O-precovered Mo(110) (θ = 0.5 ML, threefold hollows, 2×1 structure), MoF6 adsorbed, 1.12 nm² periodic slab model by transition-state theory on rev-vdW-DF2//r2SCAN+rVV10 (remark: not checked against measurements; includes a rearrangement of the surface) → Arrhenius E_des for intact molecular desorption at 250 °C 1.42 eV, decadic logarithm of the molecular desorption rate constant in s⁻¹ at 150 °C -0.8, decadic logarithm of the molecular desorption rate constant in s⁻¹ at 250 °C 2.4, decadic logarithm of the molecular desorption rate constant in s⁻¹ at 350 °C 4.6, decadic logarithm of the molecular desorption rate constant in s⁻¹ at 450 °C 6.2